DFT results

Ag_Si in alpha-quartz silicon dioxide (P3221) (charge -2, spin 1/2, about C2 symmetry, nucleus: Ag with 4 O at 1.98 to 2.19 Å, part of the defect and with the most spin) was studied in HSE06, where its local spin population from Voronoi analysis equals 0.588 electrons, its PAW-sphere s spin population of the atom equals 0.010 electrons, its spin-up minus spin-down p occupation in the atom's PAW sphere equals 0.003 electrons and its atomic d spin population ρd (PAW sphere) equals 0.532 electrons.